First-principles data

PBEsol run on quartz (silicon(IV) oxide) in No. 154, [1-100] axis strained by +3%, remaining dimensions unchanged finished: static dielectric constant = 4.6; vs observed: unstrained SiO2 (quartz, P3121): static permittivity 4.34 (single crystal, 290 to 295 K, at 30 MHz)
PBE+D3(BJ) run on monoclinic Al2PCl2Br in No. 10 finished: static dielectric constant = 5.7